Q: What does DFT-HSE06 give for B on Ga's site next to Ca on Ga's site in wurtzite GaN (P63mc) (charge 0, spin 1/2, about Cs symmetry, nucleus: Ga with 4 N at 1.93 to 1.96 Å, 1.96 Å from the atom with the most spin)?
A: The nuclear quadrupole coupling constant (NQCC) of gallium-69 is 12.5 MHz, the EFG asymmetry (V_xx − V_yy)/V_zz is 0.03, the local spin population from Voronoi analysis is -0.003 electrons, the site-projected net spin of s character (PAW sphere) is -0.005 electrons, the integrated p spin density inside the atomic PAW sphere is -0.011 electrons and the integrated d spin density inside the atomic PAW sphere is 0.010 electrons.